1. gas-phase dissociation GaMe3(OH2)⁻ (in loosely held pieces) → GaMe3⁻ + H2O: ωB97M-V//ωB97X-D3(BJ) (remark: not checked against measurements; the ion is at best metastable; a dipole-bound anion wouldn't show in this basis) dissociation energy at 0 K 0.37 eV
2. reaction Ta(HN(CH3)2)N* → TaN* + HN(CH3)2* on N-terminated ε-TaN(10-11): r2SCAN+rVV10//rev-vdW-DF2 (remark: the same calculation in rev-vdW-DF2 missed its lab check) reaction barrier measured from the adsorbed reactant 0.85 eV
3. Ti(N(CH3)2)(NH3)Cp adsorbed on N/Ti-terminated TiN(100): rev-vdW-DF2 d(Ti_ads–N_surf), shortest 2.03 Å, shortest bond from adsorbate Ti to surface Ti 2.92 Å, d(N_ads–Ti_surf), shortest 2.22 Å, longest Ti-N bond length in the adsorbate 2.34 Å, longest C-N bond length in the adsorbate 1.47 Å, longest Ti-C bond length in the adsorbate 2.40 Å
4. a-InGaZnO₄ (cooling rate 270 K/ps), Ga atom (bonded to 5 O at 1.84 to 2.11 Å), melt-quench model no. 6, without defects: r2SCAN (remark: such values missed their lab check; a learned potential made the glass; the sign means little, as η is near 1) ⁷¹Ga quadrupolar coupling constant C_Q 15.2 MHz, η (EFG) 0.91
5. ligand-exchange equilibrium [Ta(H₃SiO₄)(OH)₄(H₂O)] + H₄SiO₄ ⇌ [Ta(H₃SiO₄)₂(OH)₃(H₂O)] + H₂O in water, ligand, in any protonation state: silicate: PBE0-D3(BJ)/SMD//B3LYP-D4 with 12 explicit outer waters (remark: not checked against measurements, and ωB97M-V/SMD's mean absolute error on binding constants is 1.8 log units) common logarithm of the reaction equilibrium constant at 25 °C -0.9
6. (3 1 0) anti-phase boundary with a 1/2[1 1̄ 1] shift in CsCl-structured NiAl: r2SCAN excess volume per unit area 0.05 Å, minimum Al–Al separation 2.69 Å, min. Al-Ni interatomic distance, d_min 2.38 Å, minimum Ni–Ni separation 2.52 Å
7. CF2 adsorbed on bare CoSi2(111), ending in a Si-Co-Si trilayer, coverage 0.91 per nm², intact: vdW-DF2 (remark: not checked against measurements; at best metastable, as a reacted form is lower in r2SCAN+rVV10) adsorption energy (negative if bound) -1.75 eV
8. clean (0001) surface of ruthenium, reaction RuO4 → RuO4* (between the inhibitors) at a full inhibitor layer of ethanethiol (bound by EtSH → C2H5S* + ½ H2; 6.3 per nm²), 1.57 nm² supercell, gas pressure 10 Pa: transition-state theory on r2SCAN+rVV10 (remark: not checked against measurements; each molecule is taken to wait as the bound ion; from a constrained structure, not a true saddle; the adsorbed precursor is ionized, so this holds only at about one per cell; the inhibitors move aside, over an unknown barrier; the top may be a constrained point on the way into the layer; with estimated vibrations) lg(A/s⁻¹) for the forward reaction of the adsorbed reactant, T = 250 °C 11.7, common logarithm of the forward reaction rate coefficient (per second, from the adsorbed state) at 250 °C 2.0
9. an isolated pair of neutral I and Lu atoms, lowest electronic state found: scalar-relativistic r2SCAN highest occupied one-electron energy level at an internuclear separation of 1.5 Å -3.50 eV, highest occupied one-electron energy level at an internuclear separation of 1.6 Å -3.11 eV, highest occupied one-electron energy level at an internuclear separation of 1.8 Å -3.68 eV, highest occupied one-electron energy level at an internuclear separation of 2 Å -3.86 eV, highest occupied one-electron energy level at an internuclear separation of 2.2 Å -4.05 eV, highest occupied one-electron energy level at an internuclear separation of 2.4 Å -4.26 eV
10. fluorinated monoclinic HfO2(-111), with 18.3 F per nm², one impact of a neutral 50 eV Ar atom, incident along the normal, on a line that passes 1.14 Å from F 1.0 Å above the top and 1.30 Å from Hf 0.5 Å below the top, slab at 0 K, depths below the host's highest atom, negative above it: r2SCAN molecular dynamics (remark: one trajectory, not a mean) distance from the projectile to the nearest atom at 27.4 fs 1.83 Å, distance from the projectile to the nearest atom at 28.3 fs 1.83 Å, distance from the projectile to the nearest atom at 45.5 fs 1.68 Å, distance from the projectile to the nearest atom at 114.2 fs 2.39 Å, distance from the projectile to the nearest atom at 239.1 fs 2.38 Å, distance from the projectile to the nearest atom at 323.1 fs 2.39 Å
11. the reaction Cu(acac)2* → Cu(acac)* + acac* on Al-terminated θ-CuAl2(001) precovered with 1.1 acac per nm², 1.83 nm² cell, acac: acetylacetonate: r2SCAN+rVV10//rev-vdW-DF2 (remark: the same calculation in rev-vdW-DF2 missed its lab check on clean surfaces' barriers; the barrier may be far too high, as the path may not begin at the reactant's lowest pose; the surface itself rearranges; the clean surface's value is doubtful; it binds differently on the clean surface) TS energy shift, covered minus clean surface, gas-referenced 0.74 eV
12. a-SiO₂ slab with 4.1 surface OH per nm², reaction O-H* + Mo(PhEt)2 → O-Mo(PhEt)(PhEt·H)* (Mo(PhEt)2 = bis(ethylbenzene)molybdenum) at a full inhibitor layer of acetic acid (bound by AcOH + OH* → C2H3O2* + H2O; 3.4 per nm²), less one molecule per cell,, 1.45 nm² supercell, gas pressure 10 Pa: transition-state theory on HSE06-D3(BJ)//r2SCAN+rVV10 (remark: not checked against measurements; a structure isn't fully relaxed; an unconfirmed saddle; one patch of a glass that a learned potential made; the slab has a lower form; with estimated vibrations) common logarithm of the forward reaction rate coefficient (per second, from the adsorbed state) at 250 °C -9.9
13. electron-impact fragmentation of MoCl₂Br gas into the cation MoClBr⁺ and the atomic anion Cl⁻: PBE0-D3(BJ)//ωB97X-D3(BJ) (remark: not checked against measurements) thermochemical reaction threshold ΔE(0 K) 8.94 eV
14. a-Ga-Zn-O (cation ratio Ga:Zn = 1:5), Zn atom (bonded to 4 O at 1.93 to 2.14 Å), melt-quench model no. 2, without defects: LAK on r2SCAN geometries (remark: such values missed their lab check; a learned potential made the glass) ⁶⁷Zn quadrupole coupling constant (C_Q) -21.1 MHz
15. LiRh2Ge [Fm-3m], r2SCAN structure: HSE06 + Boltzmann transport with a constant mean free path (remark: not checked against measurements) transverse ordinary magnetoresistance Δρ/ρ_0 (three-axis mean, B × mean free path = 100 T·nm) 0.29 %, transverse ordinary magnetoresistance Δρ/ρ_0 (three-axis mean, B × mean free path = 1000 T·nm) 14 %, orbital LMR at B × MFP = 100 T nm (mean of three axes) 0.084 %, orbital LMR at B × MFP = 1000 T nm (mean of three axes) 2.3 %
16. triclinic HZO [P1̄, triclinic], interstitial Mg, ordered alloy, chemical potentials referenced to the elemental phases: HSE06 (remark: a lower state may be missing; not checked against measurements) defect formation energy at mid-gap -0.56 eV, favored charge state for the Fermi level at the gap center 2 e, ΔE_f(q = +2) with the Fermi energy at the VBM -6.01 eV, ΔE_f(q = +1) with the Fermi energy at the VBM -1.24 eV, ΔE_f(q = 0) with the Fermi energy at the VBM 3.68 eV
17. amorphous In-Ga-Zn oxide (In:Ga:Zn = 4:2:3), In atom (bonded to 6 O at 2.16 to 2.25 Å), defect-free, quenched sample 6: LAK on r2SCAN geometries (remark: such values missed their lab check, which had only other elements; a learned potential made the glass) ¹¹⁵In quadrupolar coupling constant C_Q -140 MHz
18. amorphous TiO2 with 4.1 OH per nm², tetrakis(dimethylamido)hafnium adsorbed on a full inhibitor layer of pyridine (bound by pyridine + H* → C5H6N*; 1.4 per nm²), 1.46 nm² cell: r2SCAN+rVV10 (remark: not checked against measurements; one patch of a glass that a learned potential made; the reference layer relaxed to a lower form) E_ads of the molecule (negative = bound) -1.87 eV
19. pristine (0001) facet of Co, ordered monolayer of the thiol C11H24OS (R-SH → RS* + ½ H2, R = 11-hydroxyundecyl), areal density 5.44 nm⁻², 2-molecule supercell: rev-vdW-DF2 tail gauche bond count 0 per cell, mean number of surface anchoring bonds 3 per molecule, mean bonding distance between sulfur in the molecule and cobalt in the surface 2.32 Å
20. Ge–Ge bond cleavage in the SiGe cluster model GeH(SiH₃)₂-GeH₃ by OH⁻ in aqueous solution, 3 additional explicit water molecules, 1 M etchant, direct pathway without adduct formation: ωB97M-V/SMD//B3LYP-D4 (remark: this method missed its lab check; ωB97M-V's barriers for Ge and SiGe are far above those from measured etch rates) ΔG‡(25 °C, largest rise from reactants or any earlier minimum) 117.6 kJ mol⁻¹, log10(k_Eyring/s⁻¹) per bond at 25 °C with 1 mol/L etchant -7.8, log_10 of the per-bond second-order Eyring rate constant (M⁻¹ s⁻¹) at 25 °C in the dilute limit -7.8
21. neutral Si–N bond hydrolysis in Si(CH₃)₃–NHSiH₃ (SiCN cluster model) in water, pure water, 3 explicit water molecules added, direct reaction, no adduct formed: ωB97M-V/SMD//B3LYP-D4 (remark: this method missed its lab check) E_el(reactant complex) − E_el(separated reactants) -27.2 kJ mol⁻¹, electronic energy of the transition state relative to the separated reactants (Si-O forms, Si-N breaks and H transfer) 69.6 kJ/mol, electronic energy of the post-reactive complex measured from the reactants at infinite separation -55.2 kJ mol⁻¹
22. product complex of the gas-phase reaction Al(CH3CH(CH3)O)(CH3)2 + Si(OCH3)(OSiH3)3 → Al(OSi(OSiH3)3)(CH3)2 + CH3CH(CH3)OCH3, singlet; second reactant: a molecular model of a methoxy group; surface modeled: silica: ωB97M-V//ωB97X-D3(BJ) (remark: not checked against measurements) enthalpy change from the free reactants at 298 K -148.6 kJ mol⁻¹
23. cubic copper [Fm3̄m, cubic], strained along the (110) plane normal, no lateral cell relaxation: PBEsol (remark: past the first instability in r2SCAN) true axial stress σ_t under 51% tensile strain 23.5 GPa, true axial stress σ_t under 54% tensile strain 23.4 GPa, true axial stress σ_t under 57% tensile strain 23.3 GPa, true axial stress σ_t under 60% tensile strain 23.1 GPa
24. hexagonal vanadium disilicide [P6₂22, hexagonal], interstitial F: r2SCAN defect relaxation volume (243-site supercell) 15.2 Å³, nearest defect atom–Si distance 1.70 Å, Bader charge of the F defect atom -0.97 e